DFT results

| Compound | Space group | System | Method | ΔEf [eV] |
|---|---|---|---|---|
| monoclinic Nb5WCN5 | Cm, no. 8 | neutral niobium vacancy (site 1 of 5), relative to the pure elements, supercell of 36 atoms | PET-OMat-S (machine-learned potential) | 1.6 |